PET-OMat-S (machine-learned potential) predicts that InAl2P3 [P3m1] (remark: doubtful: it includes the strain energy of another functional's geometry) has a ΔE_f of 0.12 eV/atom. DFT-PBEsol gives MgCdZn3O5 [Cm] a ΔE_f of -1.62 eV/atom. DFT-PBEsol predicts that BaSrPb2O6 [Imm2] has a ΔE_f of -1.79 eV/atom. DFT-PBE gives AlCu [Pmmn] a ΔE_f of -0.16 eV/atom. Measurements on AlCu (η2, C2/m) find a formation enthalpy of -39.9 kJ/mol, or -0.207 eV/atom. DFT (r2SCAN) gives Ge5Si2C [P3m1] (remark: doubtful: it includes the strain energy of another functional's geometry) a ΔE_f of 0.35 eV/atom. MACE-MPA-0 (machine-learned potential) gives Ge3Sn3N8 [P-6] a ΔE_f of 0.09 eV/atom. DFT-PBE gives WMoSi4 [C2/m] a ΔE_f of -0.42 eV/atom. DFT (r2SCAN) predicts that Ru2PtNi2Al5 [P4/mmm] has a ΔE_f of -0.77 eV/atom. AM05 gives K4Ta3NbS12 [R3m] (remark: doubtful: it includes the strain energy of another functional's geometry) a ΔE_f of -1.04 eV/atom. DFT-PBEsol gives In4PAs2Sb [Pm] a ΔE_f of -0.14 eV/atom. DFT-PBE gives a nanosheet of MoW3Te8 (remark: doubtful) a ΔE_f of -0.15 eV/atom. DFT (LDA) gives CuAlSSe [Cc] a ΔE_f of -0.78 eV/atom.